Calculated properties

r2SCAN+rVV10 shifted to the HSE06 gap predicts that Tl3ThCl7 (Cm) has a direct absorption onset at α = 1 μm⁻¹ of 4.92 eV, a calculated absorption onset relative to the band gap of 0.15 eV, a direct absorption onset at α = 10 μm⁻¹ of 5.07 eV, a linear absorption coefficient (direct transitions, 589 nm) of 0.00 per μm and a theoretical maximum power conversion efficiency of a 0.5 μm thick solar cell from direct absorption of 0.0 %.
DFT (r2SCAN) predicts that Pd2OF2 (I4_1/amd) has an energy above the convex hull of 109 meV atom⁻¹, an E_coh per atom of 3.53 eV per atom and a D_calc of 4.72 g/cc.
r2SCAN+rVV10 shifted to the HSE06 gap predicts that FrTlI2 (R-3m) has a long-wavelength refractive index of 1.99, an ε∞ of 3.95, an index of refraction at 589 nm of 2.07, a Δn (long-wavelength limit) of 0.027, a birefringence at 589 nm of 0.036 and an Abbe number (νd) of 17.
DFT (r2SCAN) predicts that Y2Au3InAl4 (P-4m2) has a bulk modulus B0 of 103 GPa.
DFT (r2SCAN) gives Pd2CuAu4 (C2/m) a real part of the dielectric function at 633 nm of -7.6 and an imaginary part of the relative permittivity at 633 nm of 15.
DFT (r2SCAN) gives Ba3Ir2Zn7 (I4/mmm) a bare plasma frequency ωpl of 2.01 eV, a root-mean-square Fermi velocity of 3.51 ×10⁵ m/s, a resistivity–mean free path product (ρλ) of 47.5 ×10⁻¹⁶ Ω m², a minimum plasma energy ħω_p of 1.74 eV, a Drude plasma energy (maximum over directions) of 2.13 eV and a best-axis ρλ of 42.6 ×10⁻¹⁶ Ω m².
DFT (r2SCAN) gives YFe4Al (F-43m) a bare plasma frequency ωpl of 3.47 eV, a root-mean-square Fermi velocity of 2.41 ×10⁵ m/s, a resistivity–mean free path product (ρλ) of 12.6 ×10⁻¹⁶ Ω m² and a transport spin polarization Pt of 42 %.
DFT (r2SCAN) gives Ag2SnV3S6 (P-62m) an electronic density of states N(EF) with SO coupling of 0.57 per eV per atom.